{"compound": "clean α-Al₂O₃(0001) slab", "system": "Cl atom (bonded to Si, and to Al of the surface) of intact adsorbed SiCl4, adsorbed at an areal density of 0.73/nm²", "method": "r2SCAN ΔSCF on r2SCAN+rVV10 geometries", "remark": "not checked against measurements; at best metastable, as a reacted form is lower", "ΔBE(Cl 2p3/2) vs. Cl bonded to Si in SiCl₄(g) [eV]": 0.07, "ΔBE_initial(Cl 2p3/2) vs. Cl bonded to Si in SiCl₄(g) [eV]": 1.14, "screening contribution to the Cl 2p3/2 binding energy shift with respect to Cl bound to Si in gaseous SiCl₄ [eV]": -1.07}
{"compound": "amorphous indium gallium zinc oxide with an atomic ratio of In:Ga:Zn = 1:1:2", "system": "O vacancy (charge +1; the missing O was bonded to 1 In and 2 Zn; nearest metals Zn at 1.9 Å, In at 2.0 Å, Zn at 2.4 Å, Zn at 2.8 Å and In at 3.4 Å)", "method": "HSE06 on r2SCAN geometries", "remark": "not checked against measurements; a learned potential made the glass; this form is never the stable one in HSE06", "rms width of the whole ESR spectrum from In, Ga and H hyperfine coupling [mT]": 297.4, "square root of the second central moment of the full EPR spectrum due to In, Ga and H hyperfine interactions without the nucleus contributing most [mT]": 16.8, "spin-density participation ratio normalised to a cell of about 160 atoms": 0.050}
{"compound": "interstitial O₂ in amorphous In-Zn-O (In:Zn = 1:2)", "system": "at a site beside a void where it rests at charge 0 as a triplet O2 molecule, with O bonded to Zn at 2.17 Å, Zn at 2.43 Å, and O bonded to no metal", "method": "HISS", "remark": "a learned potential made the glass; not checked against measurements, and a related check on crystals missed; one site in one model", "effective correlation energy U_eff [eV]": 0.96}
{"compound": "Ru (hcp) bicrystal with a (30-37) symmetric tilt boundary, rotation axis [1-210]", "method": "PBEsol", "remark": "the same calculation in r2SCAN missed its lab check", "excess energy of the grain boundary per unit area [J m-2]": 1.659}
{"compound": "MoO(OH)Cl* decomposition to Mo(OH)Cl* + O* over Mo/N-terminated β-Mo₂N(001)", "method": "rev-vdW-DF2", "d(Mo–O) at the transition state for the bond being cleaved [Å]": 3.50, "magnitude of the TS imaginary frequency with the slab atoms held fixed [cm-1]": 103, "net charge on the adsorbate at the saddle point (Bader partitioning) [e]": -1.39, "zero-point vibrational energy correction to the forward reaction barrier [eV]": -0.02}
{"compound": "amorphous indium gallium zinc oxide with an atomic ratio of In:Ga:Zn = 1:3:6", "system": "Ga atom (bonded to 5 O at 1.83 to 2.08 Å), quenched sample no. 4, free of defects", "method": "LAK on r2SCAN geometries", "remark": "such values missed their lab check; a learned potential made the glass", "C_Q(⁷¹Ga) [MHz]": -9.6}
{"compound": "InGaZnO₄", "space_group": "P2/m", "system": "Zn-on-Ga antisite, no cation disorder, lowest-energy defect geometry at each charge", "method": "HSEsol", "remark": "the supercell may bias an open shell's anisotropy; not checked against measurements", "algebraically smallest eigenvalue of Pij, the elastic dipole tensor, in the 0 charge state (positive if the crystal expands) [eV]": 1.7, "second-largest principal component of the elastic dipole tensor for charge state 0 (positive if the defect expands the lattice) [eV]": 3.7, "maximum eigenvalue of the elastic dipole tensor Pij for q = 0 (positive = expansive) [eV]": 5.0}
{"compound": "SiBr₃Cl on Si-terminated hexagonal MoSi₂(10-11)", "method": "optB88-vdW//rev-vdW-DF2", "remark": "the same calculation in rev-vdW-DF2 missed its lab check", "binding energy to the surface (negative if bound) [eV]": -0.65, "formation energy ΔEf with respect to gaseous HCl, SiH₄, HBr and H₂ [eV]": -3.77}
{"compound": "CoSi2", "space_group": "Fm-3m", "system": "fluorite-type structure, in uniaxial strain normal to (111), lateral lattice held", "method": "r2SCAN", "remark": "past the first instability in r2SCAN", "E_strain at tensile strain ε = 27% [meV per atom]": 481.6, "E_strain at tensile strain ε = 30% [meV per atom]": 570.1, "E_strain at tensile strain ε = 33% [meV per atom]": 661.7, "E_strain at tensile strain ε = 33.8% [meV per atom]": 684.6}
{"compound": "β-ZrF₄ (-111) facet", "system": "reaction Zr* + 4 F* + NH3(g) → Zr vacancy + ZrF4(NH3)(g) at a top Zr atom (originally bonded to 6 F), 1.80 nm² slab cell", "method": "HSE06-D3(BJ)//r2SCAN+rVV10", "remark": "not checked against measurements", "overall reaction energy per atom removed [eV]": 1.42}
{"compound": "c-In₂O₃", "system": "Co-on-In substitution, In position of site symmetry S₆, charge state 0, defect density 1E20/cm³", "method": "PBEsol (partly with r2SCAN force constants) + T-matrix and Boltzmann transport", "remark": "the same calculation in r2SCAN missed its lab check", "average defect scattering rate of 0.5 THz phonons from mass contrast alone [ns⁻¹]": 0.0040, "average defect scattering rate of 1 THz phonons from mass contrast alone [ns⁻¹]": 0.062, "average defect scattering rate of 1.5 THz phonons from mass contrast alone [ns⁻¹]": 0.31, "average defect scattering rate of 2 THz phonons from mass contrast alone [ns⁻¹]": 1.1, "average defect scattering rate of 3 THz phonons from mass contrast alone [ns⁻¹]": 10, "average defect scattering rate of 4 THz phonons from mass contrast alone [ns⁻¹]": 23}
{"compound": "polar o-Hf₀.₅Zr₀.₅O₂ with 6.25% of the cations replaced by Ge", "system": "(001) thin film, -2% epitaxial strain, one Hf₁₅Zr₁₅Ge₂O₆₄ SQS supercell, lowest unconstrained path found for ferroelectric switching of 32 f.u.", "method": "HSE06 on r2SCAN+rVV10 geometries", "remark": "not checked against measurements", "polarization switching barrier [meV per formula unit]": 15.4}